Computed values

PBE0-D3(BJ)//ωB97X-D3(BJ) gives the gas-phase dissociative electron attachment e⁻ + SiF3(hfac) → SiF3⁻ + hfac (hfac: hexafluoroacetylacetonato) (remark: not checked against measurements) a thermodynamic threshold energy at 0 K of 2.16 eV. hybrid DFT (HSE06) predicts that an O vacancy in a stack of orthorhombic Hf0.5Zr0.5O2 between W(001) electrodes (6.5 Å from the electrode's outer plane at interface 2, in the orthorhombic Hf0.5Zr0.5O2, at a site bonded to 2 Hf + 1 Zr, 7.5×10¹³ per cm²) (remark: one site in one model; includes a wider rearrangement of the stack; not checked against measurements) has a formation energy with EF at the electrode Fermi level, relative to O2 molecules of 5.69 eV, an oxygen scavenging energy of this site, with the O ending as an interstitial in the electrode interior (negative = favorable) of 5.74 eV and a segregation energy of this site's O to the nearer interface (negative = segregation favored) of 0.95 eV. ωB97M-V/SMD//B3LYP-D4 gives the aqueous cleavage of the Zr-O bond of Zr(OH)2F-OZr(OH)3 (a cluster model of ZrO2) by HF2⁻ (3 further explicit waters, etchant at 1 mol/L, a path on which the metal first binds the new group) (remark: this method missed its lab check; includes the metal's uptake of water; the metal may hold too few waters; forms with a further bridge, which can be much lower, were left out) an electronic energy of the post-reactive complex measured from the reactants at infinite separation of -217.3 kJ/mol. r2SCAN with semicore states predicts that an O atom (bonded to 4 Zn at 1.93 to 2.08 Å) in a-GaZnO (Ga:Zn = 1:2) (defect-free, quenched sample 1) (remark: such values missed their lab check; a learned potential made the glass; the sign means little, as η is near 1) has a ¹⁷O quadrupole coupling C_Q (eQV_zz/h) of 2.07 MHz. B2GP-PLYP-D3(BJ)//ωB97X-D3(BJ) predicts that gaseous AlMe3(NHMe2) (name: (dimethylamine)trimethylaluminium) (remark: not checked against measurements) has a vertical ionisation energy (VIE) of 8.84 eV and a first adiabatic ionization energy of 7.79 eV. B2GP-PLYP-D3(BJ)//ωB97X-D3(BJ) gives the gas-phase dissociative ionization e⁻ + TiCl3(NEtMe) → TiCl3 + NEtMe⁺ (rearranged) + 2 e⁻ (remark: not checked against measurements) a thermodynamic threshold energy at 0 K of 8.58 eV. LAK on r2SCAN geometries predicts that an O atom (bonded to 2 In and 1 Ga; 3.26 Å from the defect) at interstitial H (charge +1; as a hydroxyl; nearest metals Zn at 2.4 Å, In at 2.6 Å, Ga at 2.6 Å, In at 2.8 Å and In at 3.1 Å) in amorphous mixed oxide of indium, gallium and zinc in the atomic proportions 5:1:3 (remark: such values missed their lab check; a learned potential made the glass) has a ¹⁷O quadrupole coupling C_Q (eQV_zz/h) of 4.09 MHz. rev-vdW-DF2 gives gaseous BCl3 (from the crystal with space group P63/m, 2 formula units per primitive cell) a dipole moment of 0.00 D, a lowest harmonic vibrational wavenumber of 245 cm-1 and a d_avg(B–Cl) of 1.744 Å.